First-principles data

* HfTaSe2Te2 in P2/m, sheet, 3 layers: rMGGAC density of states within about 0.2 eV of the Fermi energy 0.425 states/eV per atom
* La5NO2S4 in C2/m: HSE calculated VBM–CBM gap 2.30 eV
* Rh3Sn in Pm-3m, In-for-Sn substitution, 1 out of 8: r²SCAN density of states within about 0.4 eV of the Fermi energy 0.971 states/eV per atom
* Hf2SnS5Se in Cm, 2D sheet, 1L: HISS ionisation energy 7.29 eV
* ZrRhGa (10-10) surface in P-62m, film 12.5 angstroms in thickness: HSE WF 4.03 eV
* RhSbSe4 in C2/m, 2D sheet, N = 3 layers: HISS+SOC calculated minimum direct band gap 1.628 eV
* CoNi2Zn in P4/mmm: r²SCAN density of states within about 0.2 eV of the Fermi energy 0.658 states/eV per atom, average vF 3.742 10⁵ m/s, degree of spin polarisation around EF -56.90 %, largest local spin magnetic moment μ_spin 2.020 Bohr magnetons
* TaMoCo4Pt2 in Amm2, Ni-for-Co substitution (site 2 of 2), 1 out of 16: r²SCAN (remark: doubtful) density of states within about 0.4 eV of the Fermi energy 0.579 states/eV per atom, degree of spin polarisation around EF 7.87 %, total magnetic moment per cell 15.31 Bohr magnetons, largest local spin magnetic moment μ_spin 1.377 Bohr magnetons
* NiAu, film with its surfaces parallel to the (001) planes, ~14 Å thick, outermost Au replaced by Ag: GGA-PBEsol mean nearest-neighbour distance 2.502 Å, thickness d from the bottommost to the topmost atom 11.61 Å, shortest interatomic distance between a substituted site and the remainder of the film 2.634 Å
* Cu2HgSiTeS3 in Cm: r²SCAN (remark: doubtful) hole effective mass (harmonic mean over directions) 0.749 m_0
* Ti2FePtSb2 (110) surface in I-42d, film 4.3 angstroms in thickness: HSE calculated minimum direct band gap 0.963 eV
* PtS in P4_2/m, Ca-for-Pt substitution (site 3 of 3), with 12.5% calcium: r²SCAN calculated largest gap near EF 0.858 eV, calculated electronic gap between occupied and empty levels 0.858 eV; vs experiment: undoped PtS (P42/mmc): band gap 0.64 eV (thermal gap)